Task: estimate the r2SCAN+U result for monoclinic CaLaMnSbO₆ (Pc).
Answer: density 5.83 g cm⁻³ and decomposition energy ΔE_d (compound minus competing phases) -7 meV atom⁻¹

Q: What does r²SCAN give for orthorhombic Ba₂Ta₂O₇ (Cmcm)?
A: The density is 7.64 g cm⁻³, the decomposition energy ΔE_d (compound minus competing phases) is 14 meV atom⁻¹ and the cohesive energy per atom is 6.92 eV per atom.

Q: What does r2SCAN+U give for YTi2O5 (Pmn21)?
A: The density is 4.30 g cm⁻³.

Task: estimate the r²SCAN result for ScZrTi2As2 (I4mm).
Answer: density 5.94 g cm⁻³, decomposition energy ΔE_d (compound minus competing phases) -1 meV atom⁻¹, cohesive energy per atom 5.25 eV per atom and density of states at the Fermi level 0.38 per eV per atom

Task: estimate the r²SCAN result for rhombohedral Mg₃Rh₃Sn (R3m).
Answer: density 6.90 g cm⁻³, decomposition energy ΔE_d (compound minus competing phases) 123 meV atom⁻¹, cohesive energy per atom 3.98 eV per atom and density of states at the Fermi level 0.46 per eV per atom

Q: What does r²SCAN give for orthorhombic CaCu₃Zn₂ (Cmmm)?
A: The density is 6.41 g cm⁻³, the decomposition energy ΔE_d (compound minus competing phases) is 0 meV atom⁻¹, the cohesive energy per atom is 2.99 eV per atom and the density of states at the Fermi level is 0.43 per eV per atom.

Task: estimate the r²SCAN result for monoclinic Ca₂Au₇Al₃ (P2/m).
Answer: density 10.91 g cm⁻³, decomposition energy ΔE_d (compound minus competing phases) 63 meV atom⁻¹, cohesive energy per atom 3.81 eV per atom and density of states at the Fermi level 0.36 per eV per atom

Task: estimate the r²SCAN result for monoclinic Sr₃Pt₄Cd₇ (C2/m).
Answer: density 9.37 g cm⁻³, decomposition energy ΔE_d (compound minus competing phases) 18 meV atom⁻¹, cohesive energy per atom 3.13 eV per atom and density of states at the Fermi level 0.41 per eV per atom

Experiment gives Th2N2S (P-3m1) a density of 9.04 g/cm³ (Ce2O2S type, X-ray density, X-ray diffraction).
Q: What does r2SCAN+rVV10 give for trigonal Th₂N₂S (P3̄m1)?
A: The density is 9.04 g cm⁻³, the decomposition energy ΔE_d (compound minus competing phases) is -284 meV atom⁻¹ and the cohesive energy per atom is 7.39 eV per atom.

Q: What does r2SCAN+rVV10 give for orthorhombic Sc₄SbTe₃ (Cmmm)?
A: The density is 5.63 g cm⁻³, the decomposition energy ΔE_d (compound minus competing phases) is 49 meV atom⁻¹, the cohesive energy per atom is 4.67 eV per atom and the density of states at the Fermi level is 0.61 per eV per atom.

Q: What does r²SCAN give for tetragonal MnPd₄Au₄ (I4/mmm)?
A: The density is 14.60 g cm⁻³, the decomposition energy ΔE_d (compound minus competing phases) is 4 meV atom⁻¹, the cohesive energy per atom is 3.92 eV per atom and the density of states at the Fermi level is 0.32 per eV per atom.

Q: What does r²SCAN give for monoclinic Tl₂CuAsO₄ (P2₁)?
A: The density is 7.34 g cm⁻³, the decomposition energy ΔE_d (compound minus competing phases) is 34 meV atom⁻¹ and the cohesive energy per atom is 3.85 eV per atom.

Q: What does PBEsol give for trigonal Ca₃N (P3̄m1)?
A: The density is 2.07 g cm⁻³, the decomposition energy ΔE_d (compound minus competing phases) is 31 meV atom⁻¹ and the density of states at the Fermi level is 0.48 per eV per atom.

Q: What does r2SCAN+rVV10 give for monoclinic Ag₂HgSiTeS₃ (Cm)?
A: The density is 5.84 g cm⁻³ and the cohesive energy per atom is 3.27 eV per atom.

Task: estimate the optB86b-vdW result for tetragonal HfTaSe (P4/nmm).
Answer: density 12.32 g cm⁻³, decomposition energy ΔE_d (compound minus competing phases) 49 meV atom⁻¹ and density of states at the Fermi level 0.66 per eV per atom

Q: What does r²SCAN give for monoclinic Ti₃SnO₈ (P2)?
A: The density is 5.07 g cm⁻³, the decomposition energy ΔE_d (compound minus competing phases) is 23 meV atom⁻¹ and the cohesive energy per atom is 6.28 eV per atom.